Calculated properties

* bcc Li: LAK (remark: not checked against measurements) product of bulk resistivity and electron mean free path, ρ₀λ, for constant mean free path 9.67 ×10⁻¹⁶ Ω m²